First-principles data

r²SCAN gives platinum incorporated on the zirconium sublattice (3-fold site) in hexagonal ZrO (No. 189) (with 16.7% platinum) a lattice constant a of 5.333 Å, a lattice constant c of 3.171 Å, a mean distance from the doped site to its 3 nearest neighbours of 2.542 Å and a change in volume per atom of 1.157 %.